DFT results

compound & space group & method & result \\
\hline
rhombohedral MoVC2 & #166 & LDA & DOS within ~0.2 eV of E_F 0.573 states/eV per atom; mean Fermi speed 5.075 10⁵ m/s \\
ε-TiH2 & - & LDA & DOS within ~0.2 eV of E_F 0.390 states/eV per atom; direction-averaged ω_p 3.164 eV; in-plane Drude plasma frequency 3.135 eV; Drude plasma energy ħω_p along the c axis 3.219 eV; bulk resistivity × MFP, directional mean 14.90 10⁻¹⁶ Ω m²; bulk resistivity × MFP, basal plane 15.18 10⁻¹⁶ Ω m² \\